With r2SCAN on r2SCAN+rVV10 geometries, we obtain for the reaction As-Se + HCl → As-Cl + H-Se of one molecule with one As-Se bond in amorphous As2Se3 (at one 2.43 Å bond picked for a low transition state and for a low product, with the attacked As bonded to 3 Se, and the leaving Se to 2 As at an angle of 88° to the bond) (remark: barely checked against measurements; a learned potential made the glass; probably about 0.2 eV too low, to judge by coupled cluster on molecules; the highest of 2 saddles; a higher saddle may lie on the way) an E(TS) − E(free molecule) − E(empty glass) of 0.74 eV and a barrier height from the molecule's lowest-energy configuration adjacent to the bond of 0.51 eV.